First-principles data

crystal & system & theory & remark & segregation energy from its most stable site in bulk Ru (negative if bound) (most stable site) [eV] \\
\hline
Ti at the Σ7 (0001) twist grain boundary in hcp Ru & 0.75 solute atoms per nm² & PBEsol & the same calculation in r2SCAN missed its lab check & -0.38 \\